DFT results

formula; case; method; remark; result
W replacing Ga near the interface of an amorphous HfO₂ layer on amorphous InGaZnO₄; 2.8 Å into the a-InGaZnO₄ from interface 1; HSE06; "one site in one model; one charge is only metastable; includes a wider rearrangement of the stack"; (+3/+2) charge transition level above the a-InGaZnO₄ VBM 3.63 eV
N on O's site near the interface of amorphous SiO2 on amorphous InGaZnO4; 1.1 Å into the amorphous InGaZnO4 from interface 2; HISS; "one site in one model; one charge is only metastable; the defect moves or rebonds away from this site; includes a wider rearrangement of the stack; an unsure charge correction; the same calculation in HSE06 missed its lab check"; (+4/+3) charge transition level above the a-InGaZnO₄ VBM 5.67 eV